DFT results

formula; system; method; remark; result
hydrolysis of the Si–Br bond in Si(SiH3)3–Br (a cluster model of halogen-etched silicon) in aqueous solution; no additional explicit H2O molecules, 1 mol/L etchant, direct route without an adduct; ωB97M-V/C-PCM//B3LYP-D4; "this method missed its lab check; no saddle was found, so a constrained structure stands in for it"; free-energy barrier from the separated reactants for Si–O bond formation and Si–Br bond cleavage at 25 °C 93.6 kJ mol⁻¹
aqueous cleavage of the Hf-O bond of Hf(OH)3-OTi(OH)3 (a cluster model of doped or mixed HfO2) by acid hydrolysis with H3O⁺; 3 extra explicit H2O, [etchant] = 1 M, hydrolysis pathway; LC-ωPBE-D3(BJ)/SMD//B3LYP-D4; "this method missed its lab check; includes the metal's uptake of water; the metal may hold too few waters; forms with a further bridge, which can be much lower, were left out"; ΔG_TS relative to the free reactants for Hf–O bond scission at 25 °C -2.2 kJ mol⁻¹
aqueous oxidation of the Ge-H bond of Ge(GeH3)3-H (a cluster model of germanium) by peracetic acid with HF; 3 additional explicit water molecules, 1 M preassociated etchant, single-step oxidation; ωB97M-V/SMD//B3LYP-D4; "this method missed its lab check; probably too high, as this functional overestimates saddles with a long O-O bond"; Gibbs energy of activation Δ‡G at 25 °C referenced to the separated reactants (Ge–O and H–O bond making, Ge–H and O–O bond breaking) 117.0 kJ mol⁻¹
the aqueous oxidation of the Si-Si bond of SiH3-SiH3 (a cluster model of silicon) by H2O2 with H3O⁺; 3 further explicit waters, etchant at 1 mol/L, its parts already together, one-step oxidation; ωB97M-V/SMD//B3LYP-D4; this method missed its lab check; free-energy barrier relative to infinitely separated reactants, 2 Si-O bonds form, Si-Si breaks, O-O breaks, 2 H transfers, 25 °C 132.7 kJ mol⁻¹
the aqueous cleavage of the Si-Cl bond of Si(SiH3)3-Cl (a cluster model of silicon after a halogen's etch) by water; 1 further explicit water, in pure water, direct path with no adduct; ωB97M-V/SMD//B3LYP-D4; "this method missed its lab check; no saddle was found, so a constrained structure stands in for it"; ΔG(separated reactants → TS, 25 °C) for concerted Si–O formation, Si–Cl cleavage and H transfer 84.3 kJ mol⁻¹
aqueous-phase Ge–Ge cleavage reaction of GeH2(GeH3)-GeH3 (a cluster model for Ge) with HF; adduct-free direct pathway, 1 M etchant, 4 added explicit waters; ωB97M-V/C-PCM//B3LYP-D4; "this method missed its lab check; a structure keeps a stray imaginary mode"; relative free energy of the TS (Ge-F formation, Ge-Ge cleavage and 4 H transfers, separated reactants = 0, 25 °C) 162.6 kJ mol⁻¹
the aqueous cleavage of the In-N bond of In(OH)F(H2O)-NHIn(OH)2(H2O) (a cluster model of InN) by acid hydrolysis with H3O⁺; 3 further explicit waters, etchant at 1 mol/L, hydrolysis; PBE0-D3(BJ)/SMD//B3LYP-D4; "this method missed its lab check; includes the metal's uptake of water; the metal may hold too few waters; forms with a further bridge, which can be much lower, were left out"; "ΔG(TS) relative to separated reactants (In–N bond breaking, H transfer, 25 °C) 11.6 kJ mol⁻¹; free energy of the product complex with respect to the isolated reactants at 25 °C -70.6 kJ mol⁻¹"